According to DFT (r2SCAN), Y3IrTe2 in C2/m has an incompressibility of 66 GPa.